r2SCAN run on amorphous indium-zinc oxide (2:1 In:Zn), O atom (neighbours Zn at 1.96 Å (which has 4 O), Zn at 2.00 Å (5 O), In at 2.14 Å (4 O), In at 2.42 Å (6 O)), quenched structure 7, no defects (remark: not checked against measurements; a learned potential made the glass) finished: initial-state O 1s binding energy relative to the average for oxygen in the defect-free film = 0.07 eV
optB86b-vdW run on a bilayer of WSSe (Se-W-S from the bottom) on WSSe (S-W-Se from the bottom) in AbA BcB stacking, at -2% biaxial strain, sites lettered from the bottom, anions in capitals (remark: not checked against measurements) finished: electrostatic potential step Δφ across the slab (vacuum above minus below) = -28.9 mV, interlayer shear mode (SM) frequency for rigid layers = 14.5 1/cm, rigid-layer breathing mode frequency = 26.2 1/cm, valence-band splitting Δ_v(K) between the two highest bands = 38 meV, site-averaged interlayer electrostatic potential difference φ_upper − φ_lower = -26.5 mV
r²SCAN with a full core hole run on amorphous multicomponent oxide with In, Ga and Zn cations in a mole ratio of 1:3:2, O atom (neighbours Zn at 1.89 Å (which has 3 O), Zn at 1.96 Å (4 O), Zn at 2.00 Å (4 O), Zn at 2.10 Å (4 O); 2.46 Å from the defect) at an O vacancy (charge +2; the missing O was bonded to 1 In, 1 Ga and 2 Zn; nearest metals Ga at 1.9 Å, Zn at 2.3 Å, Zn at 2.3 Å, In at 2.8 Å and Zn at 3.4 Å), smeared by 1 eV, energy axis anchored to the peak position measured for ZnO (remark: such values missed their lab check; a learned potential made the glass) finished: leading-edge position of the O K-edge XAS at σ_abs = 0.25 Mb = 532.04 eV, O K-edge XAS centroid (528–548 eV) = 538.61 eV, location of the 1st of 4 maxima in the O K-edge absorption cross-section = 533.6 eV, position of the 2nd of 4 oxygen K-edge absorption peaks = 536.4 eV, energy of the 3rd of 4 peaks in the O K-edge XAS spectrum = 541.9 eV, energy position of peak 4 of 4 in the O K-edge X-ray absorption near-edge structure = 546.8 eV
r2SCAN run on N,F-codoped polar orthorhombic Hf0.5Zr0.5O2 (Pca2_1) with N on 1.56% and F on 1.56% of the anion sites, σ = 0, one Hf16Zr16O62NF SQS supercell, coherent polarization reversal with polar/spacer layer exchange (remark: not checked against measurements; another path to the same state is lower) finished: polarization reversal barrier = 81.2 meV per formula unit
HSE06 run on corundum (alumina), tantalum interstitial defect (Ta_i), charge -1, spin 1, about C1 symmetry, nucleus: O with 4 Al at 1.78 to 1.90 Å, part of the defect, 2.94 Å from the atom with the most spin (remark: this charge is never the stable one; the ground state is unsure) finished: ¹⁷O principal hyperfine coupling constant (smallest in magnitude) = -6.81 MHz, intermediate-magnitude principal value of the ¹⁷O hyperfine tensor = -10.1 MHz, oxygen-17 hyperfine interaction tensor eigenvalue farthest from zero = -16.7 MHz, core-polarization contribution to the ¹⁷O isotropic hyperfine coupling constant = 2.61 MHz
PW6B95-D3(BJ)//ωB97X-D3(BJ) run on gas-phase ligand exchange Ir(Me-amd)(CO)2 + AlH3 → IrH(CO)2 + AlH2(Me-amd), Me-amd: N,N'-dimethylacetamidinate (remark: not checked against measurements; one step's saddle wasn't found in DFT; part of the path wasn't followed, so the barrier may be higher) finished: singlet TS enthalpy at 298 K with respect to the isolated reactants (step 1 of 2) = -101.5 kJ/mol
G0W0@ωB97X-D3(BJ)//ωB97X-D3(BJ) run on gaseous MoSF4, name: tetrafluorosulfidomolybdenum (remark: not checked against measurements) finished: binding energy of the occupied level numbered 1 from the HOMO, degenerate sets counted once = 12.1 eV, binding energy of the occupied level numbered 2 from the HOMO, degenerate sets counted once = 13.6 eV, binding energy of the occupied level numbered 3 from the HOMO, degenerate sets counted once = 14.4 eV, binding energy of the occupied level numbered 4 from the HOMO, degenerate sets counted once = 15.1 eV, binding energy of the occupied level numbered 5 from the HOMO, degenerate sets counted once = 15.5 eV, binding energy of the occupied level numbered 6 from the HOMO, degenerate sets counted once = 16.1 eV
r²SCAN ΔSCF run on amorphous Ga2O3, Ga atom (neighbours O at 1.83, 1.87 and 1.87 Å; H at 1.69 Å; nearest metal Ga at 2.99 Å; 1.69 Å from the defect) at an O vacancy holding one H (charge +1; as H on metal; the missing O was bonded to 3 Ga; nearest metals Ga at 1.7 Å, Ga at 1.9 Å, Ga at 2.8 Å, Ga at 2.9 Å and Ga at 3.2 Å) (remark: not checked against measurements; a learned potential made the glass; without the cell's charged background, about 0.2 eV higher per unit of positive charge) finished: Ga 2p binding energy relative to the average for gallium in the defect-free film = 0.22 eV
r2SCAN run on amorphous multicomponent oxide with In, Ga and Zn cations in a mole ratio of 4:1:1, O atom (bonded to 3 In; 3.04 Å from the defect) at an O vacancy with one H 4.0 Å away (charge -1; as H on metal; the missing O was bonded to 4 In; the metals nearest to the vacant site are In at 1.7 Å, In at 1.9 Å, In at 2.0 Å, Zn at 3.7 Å and Ga at 3.8 Å) (remark: not checked against measurements; a learned potential made the glass; metals trap two of the electrons, and in HSE06 such forms are almost never as stable as charge +1; without the cell's charged background, about 0.2 eV higher per unit of positive charge; with the core hole its sign may differ) finished: initial-state O 1s binding energy relative to the average for oxygen in the defect-free film = -0.59 eV, initial-state ΔBE(O 1s) vs. the same atom without the defect = 0.11 eV
HSE06 run on tungsten trioxide (P2_1/c), substitutional bromine on the oxygen site (Br_O), site 4e (2 × W, mean bond length 1.97 Å) (remark: this charge state isn't settled) finished: r_min(Br–W), charge state q = +1 = 2.47 Å, magnitude of the Br displacement from its lattice site for defect charge +1 = 0.77 Å
r2SCAN run on an extra Ti atom in amorphous SiO2, charge +3, Fermi level at mid-gap, mean over cells' lowest sites (remark: not checked against measurements; a learned potential made the glass) finished: solution energy relative to bulk Ti = 3.60 eV, solution energy relative to a free Ti atom = -1.04 eV
PBEsol on HSE06 geometries run on beta-Si3N4 (P63/m), Ag on Si's site, charge -2, spin 1/2, about Cs symmetry, nucleus: N with 2 Si at 1.65 Å and 1 Ag at 2.05 Å, 2.05 Å from the atom with the most spin finished: ¹⁴N Fermi contact hyperfine constant = 16.6 MHz, ¹⁴N anisotropic hyperfine constant b (A∥ = a + 2b) = 4.95 MHz, C_Q(¹⁴N) = -1.86 MHz, net spin within the atom's Voronoi cell = 0.105 electrons
r²SCAN on HSE06 geometries run on 4H-SiC (P63mc), B on Si's site next to S on C's site, 4H polytype, charge 0, spin 1/2, on the hexagonal site of C and the hexagonal site of Si, about Cs symmetry, nucleus: Si with 4 C at 1.88 to 1.89 Å, 5.65 Å from the atom with the most spin (remark: the cell is far too small for this state; sensitive to the k-mesh; rough, as it's sensitive to the k-mesh; the isotropic part lacks core polarization) finished: isotropic hyperfine interaction with the ²⁹Si nucleus = -26.9 MHz, anisotropic part b of the silicon-29 hyperfine interaction (where A∥ = a + 2b) = -0.81 MHz
HSE06 ΔSCF on r²SCAN+rVV10 geometries run on a-HfO2 (6.7 OH/nm²), surface Hf atom (bonded to 6 O, and to I of the adsorbate; 3.1 Å below the adsorbate-free surface's top heavy atom) beside intact adsorbed SiI4, adsorbed at an areal density of 0.84/nm² (remark: its lab check passed, but had no case like this; one small patch, and a learned potential made the glass; at best metastable, as a reacted form is lower; less sure for a transition metal in a compound) finished: Hf 4f7/2 chemical shift referenced to the substrate's own Hf 4f7/2 line = 0.44 eV
LAK on r²SCAN geometries run on amorphous Ga-Zn oxide (Ga:Zn = 1:2), O atom (neighbours Zn at 1.84 Å (which has 3 O), Zn at 1.98 Å (4 O), Zn at 2.00 Å (4 O), Zn at 2.02 Å (4 O); 3.3 Å from the defect) at an O vacancy (charge +2; the missing O was bonded to 4 Zn; nearest metals Zn at 2.4 Å, Zn at 2.5 Å, Zn at 2.7 Å, Zn at 2.8 Å and Zn at 3.2 Å) (remark: such values missed their lab check; a learned potential made the glass) finished: C_Q (e²qQ/h) of ¹⁷O = 1.48 MHz, electric field gradient asymmetry parameter = 0.35
r2SCAN run on amorphous multicomponent oxide with In, Ga and Zn cations in a mole ratio of 1:4:1, Ga atom (bonded to 4 O at 1.82 to 1.90 Å), quenched structure 5, no defects (remark: such values missed their lab check; a learned potential made the glass) finished: ⁷¹Ga quadrupolar coupling constant C_Q = -14.8 MHz, electric field gradient asymmetry parameter = 0.61
r2SCAN run on amorphous indium-gallium oxide (1:5 In:Ga), Ga atom (with a share of the trapped electrons; neighbours O at 1.85, 1.91 and 1.92 Å; nearest metal Ga at 2.42 Å; 1.53 Å from the defect) at an O vacancy (charge 0; the missing O was bonded to 3 Ga; nearest metals Ga at 1.5 Å, Ga at 1.6 Å, Ga at 2.3 Å, In at 3.5 Å and Ga at 3.7 Å) (remark: a learned potential made the glass) finished: increase in s-electron count within the atomic sphere relative to the same atom without the defect = 0.09
PBEsol on r²SCAN geometries run on dinickel silicide (Pnma), vacancy-assisted iridium migration, Ni-site species + V_Ni pair, cell setting with b < a < c (remark: not checked against measurements) finished: vacancy–solute binding energy, positive for attraction = 0.15 eV
r2SCAN run on amorphous In-Ga oxide (In:Ga = 1:1), Ga atom (bonded to 6 O; to 5 O without the defect; 3.95 Å from the defect) at interstitial H (charge -1; as H on metal; nearest metals In at 1.8 Å, In at 2.2 Å, In at 2.5 Å, Ga at 3.0 Å and Ga at 3.2 Å) (remark: such values missed their lab check; a learned potential made the glass; usually not the lowest form at this charge) finished: ⁷¹Ga quadrupolar coupling constant C_Q = -23.7 MHz, electric field gradient asymmetry parameter = 0.38
ωB97X-D3(BJ) run on the reactant complex of the gas-phase ligand exchange WH2Br3 + BH3 → WH3Br2 + BH2Br, doublet finished: entropy minus the summed entropies of the isolated reactants, all at 1 bar and 298 K = -167.4 J/(mol K), W–B bond length (additional bond between the reactants) = 2.11 Å, order of the additional tungsten-boron bond between the two reacting species from Mayer analysis = 0.61, W–H bond length (additional bond between the reactants) = 1.92 Å, order of the additional tungsten-hydrogen bond between the two reacting species from Mayer analysis = 0.32, H–B bond length (additional bond between the reactants) = 1.29 Å
PBEsol ΔSCF on r²SCAN+rVV10 geometries run on bare W(110), surface W atom (bonded to 10 W, and to N of the adsorbate; 0.1 Å above the adsorbate-free surface's top heavy atom) beside intact adsorbed trimethyl(pyrrolidino)silane, coverage 0.88 per nm² (remark: its lab check passed, but had no case like this) finished: W 4f7/2 BE (vs. E_F, one-point calibration to experiment) = 31.36 eV, W 4f7/2 chemical shift referenced to the substrate's own W 4f7/2 line = -0.03 eV
r2SCAN run on V_Ge close to the interface between pseudomorphic Ge and Si(001), 8.0 Å inside the Ge as measured from interface 1, site with 4 bonds to Ge, E_F = 0 (VBM of Ge), relative to elemental Ge (remark: one site in one model; not checked against measurements) finished: defect formation energy in charge state 0 = 1.58 eV, defect formation energy in charge state -1 = 1.46 eV, defect formation energy in charge state -2 = 1.52 eV
rev-vdW-DF2//r²SCAN+rVV10 run on a-SiO2 with 4.1 OH/nm², etch step (*O)3SiF + HF(g) → (*O)2SiF2 + *OH (HF breaking the Si-O back bond), initial Si site coordination: 1 F at 1.59 Å + 3 O at 1.60/1.63/1.63 Å, A_cell = 1.45 nm² (remark: r2SCAN+rVV10 missed its lab check on barriers; one patch of a glass that a learned potential made; one site of one small amorphous model; the reference surface relaxed to a lower form; the surface is metastable, as it has a lower form) finished: intrinsic activation energy (relative to the adsorbed reactant) = 1.19 eV
r2SCAN run on amorphous In-Ga-Zn oxide (In:Ga:Zn = 1:1:4), Zn atom (bonded to 4 O; 3.37 Å from the defect) at an O vacancy with one H 2.1 Å away (charge -1; as H on metal; the missing O was bonded to 1 Ga and 2 Zn; the metals nearest to the vacant site are Ga at 1.5 Å, Zn at 1.6 Å, Zn at 1.9 Å, Ga at 3.3 Å and Zn at 3.4 Å) (remark: not checked against measurements; a learned potential made the glass; it may ionize in a larger cell; metals trap two of the electrons, and in HSE06 such forms are almost never as stable as charge +1; without the cell's charged background, about 0.2 eV higher per unit of positive charge; with the core hole its sign may differ) finished: initial-state Zn 1s binding energy relative to the average for zinc in the defect-free film = -0.10 eV, initial-state ΔBE(Zn 1s) vs. the same atom without the defect = 0.00 eV